According to PBEsol+SOC, B1 zirconium mononitride has a mean density of states in a window of roughly ±0.2 eV centred on EF of 0.322 states/eV per atom and an average Fermi velocity of 10.45 10⁵ m/s.
According to PBE+U, LiCdNiF6 [P-31c, #163] has a maximum atom-resolved spin moment of 2.330 μ_B.
According to rev-vdW-DF2, h-boron nitride [P63/mmc, #194] (P = 2 GPa) has a change in cell volume of -4.627 %.
According to DFT (LDA), Sc6Se2Te7 [C2/m, #12] (remark: doubtful) has an average electron effective mass of 0.54 m₀.
According to PET-MAD-S 1.6 (machine-learned potential), Ta3WC4 [R-3m] (+2% uniaxial strain along [0001], other dimensions held) has a strain energy Es of 5.351 meV atom⁻¹ and a tension-positive uniaxial stress of 7.879 GPa.
According to DFT-PBEsol, Ga3AlAs4 [I-42m, #121] (ε_[100] = +3%, uniaxial) has a harmonic mean of the directional hole effective masses of 0.095 m₀, a strain energy Es of 4.919 meV atom⁻¹ and a tension-positive uniaxial stress of 2.377 GPa.
At the DFT (LDA) level, ZrMoS3Te [P3m1, #156] shows a ΔEf of -1.00 eV per atom.
At the DFT-PBE level, InGaP2 [R3m, #160] (-1% isotropic strain within the (0001) plane) shows a strain perpendicular to the (0001) plane of 0.454 %.
At the MACE-MPA-0 (machine-learned potential) level, titanium orthosilicate (TiSiO4) [P-3m1, #164] shows an atomic volume of 20.6 A^3/atom.
According to PW91, Fe4Co3Ni [P4/mmm, #123] has a magnetization M of 2.12 Bohr magnetons per atom.
According to SevenNet-l3i5 (machine-learned potential), Bi2OTeCl2 [P-4m2, #115] (remark: without LO-TO splitting) has a maximum zone-center phonon frequency (no LO-TO splitting) of 213 cm^-1.
According to vdW-DF2, C49 zirconium disilicide (-1% isotropic strain within the (001) plane) has a mean density of states in a window of roughly ±0.2 eV centred on EF of 0.259 states/eV per atom, a strain energy Es of 2.218 meV atom⁻¹ and a direction-averaged in-plane stress σip (positive for tension) of -2.063 GPa.
According to HSE06@PBE, Cs2TaNbO6 [Pmm2, #25] (-2.4% isotropic strain within the (001) plane) has a calculated smallest direct gap of 4.124 eV.
According to MACE-MPA-0 (machine-learned potential), Ba2FeNbO6 [P4/mmm] (-0.75% biaxial strain in the (001) plane) has an atomic volume of 13.9 A^3/atom.
At the DFT-r2SCAN level, TaWN2 [Pmm2, #25] (Pmm2 site ordering, fraction of unlike pairs = 17%) shows a mean density of states in a window of roughly ±0.4 eV centred on EF of 0.321 states/eV per atom.
According to DFT-r2SCAN, CaH2GeO4 [I-42d] (at 6 GPa) has a lattice constant a of 6.983 Å, a cell length c of 6.356 Å, a calculated density of 3.830 g cm⁻³ and a mean nearest-neighbour (NN) spacing of 1.415 Å.